Calculated properties

* C on Si's site near the interface of nitrided SiO2 on the polar faces of 4H-SiC, 3.2 Å into the 4H-SiC from interface 1, the Si face, (0001), of 4H-SiC against nitrided SiO2, at a site bonded to 4 C: HSE06 (remark: one site in one model) spin-only total magnetic moment of the supercell, charge state -1 1 Bohr magnetons, distance from the C atom to its nearest bonded neighbour, C, charge state -1 1.567 Å, IAO partial charge on C (charge state -1) -0.75 e, maximum on-site spin moment from Hirshfeld partitioning, on C, charge state -1 0.51 Bohr magnetons